{"formula": "B for Si in plane 4 (site 1, with 2 Ge and 2 Si as neighbours) at a contact of amorphous Ti0.50(Si,Ge)0.50 on Si0.5Ge0.5, sample 1", "xc": "r2SCAN", "volume increase due to the dopant [Å3]": -11.1, "energy remaining after the dopant is removed [eV]": 0.00072, "absolute value of the volume change that persists after the dopant is removed [Å3]": 0.080}
{"formula": "Sb for Si in plane 4 (site 2, with 3 Ge and 1 Si as neighbours) at a contact of amorphous Ti0.50(Si,Ge)0.50 on Si0.5Ge0.5, sample 2", "xc": "PET-MAD (a learned potential, unrelaxed)", "segregation energy relative to the bulk [eV]": -0.0279}
{"formula": "a Σ3(112) grain boundary in Mo with C in hole 1, in a 2-fold cell", "xc": "LDA (CP2K, on a learned potential's structure)", "RA [fΩ m²]": 0.8027}
{"formula": "Ru (11-23) grain boundary with interstitial C at site 1 and substitutional S at the loose site", "xc": "PET-MAD (a learned potential)", "GB segregation energy E_seg per defect [eV]": -1.17, "grain boundary energy [J m-2]": 0.269, "excess volume Vex [Å]": 1.03}
{"formula": "Σ27(115) CSL boundary in elemental Cu", "xc": "r2SCAN (CP2K, on a learned potential's structure)", "RA [fΩ m²]": 0.07878}
{"formula": "substitutional phosphorus impurity at the amorphous-Ti0.50Si0.50-on-Si contact (sample 11, atomic plane 2, Si site 1, first shell of 1 Ti and 4 Si)", "xc": "a tunnelling model on HSE06 with spin–orbit coupling", "log₁₀[ρc/(Ω cm²)]": -9.19}
{"formula": "a Σ19(116) grain boundary in Cu with C in hole 3 and C for its roomy atom", "xc": "PET-MAD (a learned potential)", "GB segregation energy E_seg per defect [eV]": 0.246, "grain boundary energy [J m-2]": 0.986, "excess volume Vex [Å]": 0.579}
{"formula": "Se for Ge in the film (site 12, with 4 Ti and 2 Ge as neighbours) at a contact of amorphous Ti0.50(Si,Ge)0.50 on Si0.5Ge0.5, wide sample 7", "xc": "r2SCAN (our DFT code, on VASP's structure)", "segregation energy relative to the bulk [eV]": -2.20, "change in electron Schottky barrier height [eV]": -0.0743}
{"formula": "Sb migration along Si³⁺-O-Si⁴⁺ at a thick rough Si(001)/SiO2 interface under +4.0% strain (model E, across site 7, Si-O-Si angle 129°)", "xc": "HSE06 (CP2K, on a learned potential's structure)", "E_f (relative to the atom in c-Si) [eV]": 1.51, "diffusion barrier [eV]": 1.24}
{"formula": "O adlayer formed by exposing a monolayer of Ru on Pt(111) to 3 langmuir of O2 at 350 K", "xc": "kinetic Monte Carlo on r2SCAN (VASP)", "oxygen surface coverage [ML]": 0.092}
{"formula": "W Σ5(310) grain boundary with B at interstitial site 1", "xc": "PET-MAD (a learned potential)", "GB segregation energy E_seg per defect [eV]": -4.06, "grain boundary energy [J m-2]": -1.94, "excess volume Vex [Å]": 0.467}
{"formula": "O/Rh(111) (ε = -2%)", "xc": "r2SCAN (our DFT code, four layers)", "adsorption energy E_ads of O at 1/4 monolayer [eV]": -2.04, "adsorption energy E_ads of the O added between 1/4 and 1/2 ML [eV]": -1.62, "ΔΦ at 1/4 ML [eV]": 0.69, "wavenumber of the perpendicular mode of adsorbed O at 1/4 ML [cm⁻¹]": 511}
{"formula": "Σ7(123) GB of Rh doped interstitially with H at position 1 and S at position 3 and substitutionally with H at the spacious site and P at the tight site", "xc": "r2SCAN (our DFT code, relaxing)", "GB segregation energy E_seg per defect [eV]": -0.916, "excess volume Vex [Å]": 1.41, "RA [fΩ m²]": 0.8334}
{"formula": "C diffusion hop along the Ge–Si¹⁺–O path with Ge on the Si⁰ site in Si(110)/SiO2 interface model C (entry 47, d(Si–Si) = 2.35 Å, ∠Si–O–Si = 141°) at strain ε = -2.0%", "xc": "HSE06", "E_f (relative to the atom in c-Si) [eV]": 1.91, "hop reaction energy (EFS − EIS) [eV]": 1.96}
{"formula": "O on Fe–Cu–Fe(110) under +7% strain", "xc": "the mean of r2SCAN and BEEF-vdW", "adsorption energy E_ads of O at 1/4 monolayer [eV]": -3.81, "adsorption energy E_ads of the O added between 1/4 and 1/2 ML [eV]": -2.66, "differential O chemisorption energy (1/2 → 1 ML) [eV]": -1.56, "wavenumber of the perpendicular mode of adsorbed O at 1/4 ML [cm⁻¹]": 422, "energy cost of switching the first and second atomic layers with O on the surface [eV per atom]": 0.34}
{"formula": "Ru (10-14) GB with a vacancy at the open site (2× supercell)", "xc": "PET-MAD (a learned potential)", "GB segregation energy E_seg per defect [eV]": 0.0250, "grain boundary energy [J m-2]": 2.19, "excess volume Vex [Å]": 0.428}
{"formula": "C diffusion hop along (NH)_O–Si⁴⁺–O in Si(001)/SiO2 interface model A (around site 28, ∠Si–O–Si = 148° and 148°)", "xc": "HSE06 (CP2K, on a learned potential's structure)", "hop reaction energy (EFS − EIS) [eV]": 0.862, "diffusion barrier [eV]": 2.55}
{"formula": "a Σ3 twist (110) grain boundary in Mo with S for its tight atom", "xc": "PET-MAD (a learned potential)", "GB segregation energy E_seg per defect [eV]": -0.824, "excess volume Vex [Å]": 0.669}
{"formula": "O migration along the Si⁰–Si²⁺–O path at the Si(001)/SiO2 interface (model B, entry 72, Si–Si distance 2.32 Å, Si–O–Si angle 174°)", "xc": "PET-MAD (a learned potential)", "hop reaction energy (EFS − EIS) [eV]": 5.28, "diffusion barrier [eV]": 5.28}
{"formula": "substitutional Ga on Si site 1 (1 Ge and 3 Si neighbors) in layer 3 of the a-Ti0.50(Si,Ge)0.50/Si0.5Ge0.5 interface (sample 13)", "xc": "a tunnelling model on HSE06 (our DFT code, unrelaxed)", "log₁₀[ρc/(Ω cm²)]": -9.17}
{"formula": "oxygen on a monolayer of Os on Au(111)", "xc": "PET-MAD (a learned potential)", "adsorption energy E_ads of O at 1/4 monolayer [eV]": -5.43, "adsorption energy E_ads of the O added between 1/4 and 1/2 ML [eV]": -4.00, "differential O chemisorption energy (1/2 → 1 ML) [eV]": -3.04, "wavenumber of the perpendicular mode of adsorbed O at 1/4 ML [cm⁻¹]": 349}
{"formula": "S-doped a-Ti0.50(Si,Ge)0.50/Si0.5Ge0.5 contact (wide-cell sample 3, dopant on Ge site 8 in plane 5, with 1 Ge and 3 Si neighbors)", "xc": "a tunnelling model on r2SCAN (our DFT code, on VASP's structure)", "log₁₀[ρc/(Ω cm²)]": -9.36}
{"formula": "a-Ti0.50Si0.50/Si interface model 28 with B_Si in plane 3 (site 1, 4 Si in the first shell)", "xc": "r2SCAN (our DFT code, unrelaxed)", "segregation energy relative to the bulk [eV]": -0.749, "change in electron Schottky barrier height [eV]": 0.503}
{"formula": "C(OH)2 + H3Ge–PH2 insertion reaction", "xc": "OrbMol (a learned potential, on PBE0 structures)", "binding energy of the pre-reaction complex [kJ mol⁻¹]": 19.58, "barrier to insertion [kJ mol⁻¹]": 100.19, "energy change of the reaction [kJ mol⁻¹]": -91.61}